Simulation summary

## zinc-blende GaAs (F-43m), B on Ga's site next to a vacancy of Ga, charge 0, spin 3/2, about Cs symmetry, nucleus: As with 1 B at 2.13 Å and 2 Ga at 2.49 to 2.50 Å, with the most spin
PBEsol on HSE06 geometries results
remark: the ground state is unsure; not a gapped ground state in this method
quadrupole coupling eQVzz/h of ⁷⁵As: 27.6 MHz
net spin on the atom (in its Voronoi cell): 0.412 electrons